- surface reaction MoO2(C2H4)F_ads → MoO2F_ads + C2H4_ads over Mo(110): rev-vdW-DF2 TS Mo···C distance (bond cleavage) 3.31 Å, magnitude of the imaginary vibrational wavenumber at the saddle point, slab kept rigid 65 cm-1, net adsorbate charge at the transition state from Bader analysis -2.29 e, change in forward activation energy on including zero-point energy -0.01 eV